[DFT-LDA] MnP-type PdSi (space group Pnma), (001) surface, 9.1 Å film: density of states within about 0.2 eV of the Fermi energy = 0.472 states/eV per atom
[r2SCAN meta-GGA] Li2In2SeS3 (space group C2), P substituting for S (site 2 of 2), 16.7% P: lattice parameter along the a axis = 12.91 Å, b-axis lattice constant = 5.825 Å, lattice parameter c = 5.758 Å, mean distance between the dopant and its 4 nearest neighbours = 2.565 Å, relative change in volume per atom = 1.323 %
[PET-MAD-S 1.6+D3(BJ) (machine-learned potential)] monoclinic SSb6Se4Te4 (space group No. 8): E_form = -0.2 eV atom⁻¹
[DFT (PBEsol)] cubic OSSn (space group No. 198): mean atomic volume = 16 Å³/atom
[AM05] tetragonal BiNa (space group No. 123), (110)-oriented surface, slab thickness = 9.6 Å: surface formation energy = 0.3 J/m²
[r2SCAN meta-GGA] C (space group Fd-3m), (110) surface, 8.8 Å film, hydrogen-capped: electron affinity (EA) = 0.6 eV
[DFT (PBEsol)] orthorhombic PtSi, (100)-oriented surface, slab thickness = 5.6 Å: surface formation energy = 1.7 J/m²
[DFT (PBEsol)] trigonal In2PSb (space group No. 156), (11-20)-oriented surface, slab thickness = 4.4 Å: surface formation energy = 0.4 J/m²